DFT-HSE06 gives a (010) slab of Bi2S2Se in Immm (11.1 Å thick layer) an electron affinity (EA) of 4.02 eV.
r²SCAN+SOC predicts that Sc substituting for Nb in Nb3Rh in Pm-3n (1 in 24) has a density of states within about 0.4 eV of the Fermi energy of 0.766 states/eV per atom.
DFT-PBEsol predicts that a (010) slab of Ba6F2NO3 in C2/m (17.6 Å thick layer) has a specific surface energy of 0.42 J m⁻².
DFT-HSE06 predicts that a neutral yttrium vacancy defect (site 2 of 3) in yttrium scandium indium nitride Y3Sc2InN6 in P4mm (cell size N_atoms = 48) (remark: doubtful) has a net spin magnetic moment per cell of 1 μ_B.